1. C diffusion along the Σ13 (320)[001] symmetric tilt grain boundary in fcc Cu: PBEsol (remark: the same calculation in r2SCAN missed its lab check) C interstitial migration barrier along [001] 0.79 eV, C interstitial migration barrier along [2-30] 1.28 eV
2. lateral C transport along the coincidence interface of the (111) face of Cu with the Si-terminated (111) face of 3C-SiC, matched at 13:9 surface cells, rotated by 13.9°, SiC strained by -1.4% and -1.4%: RPBE (remark: the same calculation in r2SCAN missed its lab check; an idealized interface) C interstitial migration barrier along [-101] 0.75 eV, C interstitial migration barrier along [1-21] 0.75 eV
3. migration of C atoms through the bulk iridium lattice: PBEsol (remark: the same calculation in r2SCAN missed its lab check) activation energy for interstitial C migration 1.73 eV